Mn substituting for Si at the coincidence interface of Si-terminated CoSi2(111) with N-terminated WC-type TaN(0001) (most stable site, one solute atom per 0.86 nm², matched at 7:12 surface cells, rotated by 10.9°, TaN strained by -2.2% and -2.2%) was studied in r²SCAN (remark: an idealized interface, with no sites tried inside the TaN; a lower structure may exist; the clean interface may be only metastable), where its V_Voronoi of the Mn solute equals 10.6 Å3.